Al(CH3CH(CH2)CH3)2Cl adsorbed on Al-terminated θ-CuAl2(001) was studied in rev-vdW-DF2, where its adsorption-induced change in zero-point energy equals -0.01 eV, its q_Bader(ads) equals -0.50 e, its ΔΦ upon adsorption (1 adsorbate per 1.83 nm²) equals 0.04 eV and its upper end of the adsorbate's harmonic vibrational spectrum equals 3014 cm-1.
the post-reaction complex of the silylation Rh(CH2CHCH2)3 + SiHCl3 → Rh(CH2CHCH2)2(SiCl3) + CH3CHCH2 in the gas phase (singlet spin state) was studied in ωB97X-D3(BJ), where its H–C distance (bond formed in the reaction) equals 1.10 Å and its Mayer bond order for the hydrogen–carbon bond established in the course of the reaction equals 0.95.
Within transition-state theory on optB88-vdW//r²SCAN+rVV10, the reaction [C4H10O3P]* + MoOCl4 → Cl* + [C4H10O3P]MoOCl3* at a full inhibitor layer of butylphosphonic acid (bound by BuPO3H2 → PC4H10O3* + ½ H2; 5.4 per nm²), less one molecule per cell, on clean W(110) surface (surface cell area 1.48 nm², p = 10 Pa) (remark: not checked against measurements; each molecule is taken to wait as the bound ion; from a constrained structure, not a true saddle; the adsorbed precursor is ionized, so this holds only at about one per cell; the reference layer relaxed to a lower form; with estimated vibrations) is found to have a common logarithm of the forward reaction rate coefficient (per second, from the adsorbed state) at 400 °C of 1.8.
Within ωB97M-V//ωB97X-D3(BJ), the gas-phase dissociation MoCl(PMe3)2⁻ → Mo(PMe3)2⁻ + Cl (remark: not checked against measurements; a ground state's spin is unsure) is found to have a ΔE of dissociation at 0 K of 5.67 eV.
Within rev-vdW-DF2//r²SCAN+rVV10, the reaction Sr* + 2 F* + Hacac(g) → Sr vacancy + SrF(acac)(g) + HF(g) at a top Sr atom (originally bonded to 7 F) on (111) SrF2 (1.29 nm² surface cell) (remark: r2SCAN+rVV10 missed its lab check on which materials etch) is found to have an overall reaction energy per atom removed of 5.80 eV.
the gas-phase reaction SiOF⁻ → SiO⁻ + F was studied in ωB97M-V//ωB97X-D3(BJ) (remark: not checked against measurements), where its ΔE of dissociation at 0 K equals 6.47 eV.
Within r²SCAN+rVV10, a free-standing (111) slab of polar orthorhombic (Pca21) Hf0.5Zr0.5O2 with 2 cation layers (polar c axis, alternating Hf/Zr planes, 4 × (O → 2 F) per 45 Å² surface cell on each side) (remark: the same calculation in HSE06 missed its lab check; it may have no barrier to the lower form; only metastable; the k-mesh can miss a band edge) is found to have an ionization energy (IE) from the bulk VBM at the face with positive polarization charge of 9.73 eV and an IP (bulk VBM, P⁻ surface) of 10.16 eV.
Within CCSD(T)//ωB97X-D3(BJ), the gas-phase dissociative ionization e⁻ + Ph → C6H4 (SMILES c1ccccc#1) + H⁺ + 2 e⁻ (parent molecule: phenyl radical) (remark: not checked against measurements) is found to have a 0 K thermochemical limit for the reaction of 17.06 eV.
Within ωB97M-V/C-PCM//B3LYP-D4, the aqueous cleavage of the Si-O bond of Si(OH)2-O in the ring Si(OH)2O(SiH2O)3 (a cluster model of SiO2) by water (helped by H3PO4) (3 extra explicit H2O, [etchant] = 1 M, associative pathway) (remark: this method missed its lab check) is found to have a maximum Gibbs energy rise from the reactants or any minimum to a later transition state at 25 °C of 105.3 kJ/mol and a common logarithm of the transition-state theory (TST) rate per bond per second in 1 molar etchant at 25 °C of -5.7.
Within r²SCAN, Pt on Si's site next to interstitial Na in diamond cubic Si in Fd-3m (net spin 1 μB at charge +2 and 0 μB at charge +1) (remark: the spin is unsure; the pair isn't bound at some charges; one charge would lose its carrier to a band; the carrier changes its orbital on the way; such barriers missed their lab check, and real ones can be far lower) is found to have an activation barrier for capture of a hole at charge +1, Marcus model of 0.10 eV.
Within DFT-LDA, polar orthorhombic (Pca21) HfO2 with Lu on 6.25% of the cation sites and compensating vacancies on 1.56% of the O sites ((001) film at 0% biaxial strain, one quasi-random Hf30Lu2O63 cell) (remark: not checked against measurements) is found to have a unit-cell parameter a of 5.188 Å, a lattice parameter b of 4.987 Å and a c lattice parameter of 5.021 Å.
Within LAK on r²SCAN geometries, Si3Ge (space group P-4m2) with 4.17% of the Si atoms replaced by In (1.5×10²¹ cm⁻³) (ordered alloy, periodic array of neutral dopants, site beside 2 Si and 2 Ge, at the undoped r2SCAN lattice, site symmetry mm2, no spin-orbit coupling) (remark: not checked against measurements; another form is close in energy, and other methods may prefer it; the band is ill-defined at some k-points; the mass is rough, as the band is strongly mixed) is found to have a band velocity renormalization v/v_undoped at the Fermi surface (corrected for Brillouin-zone folding) of 0.96.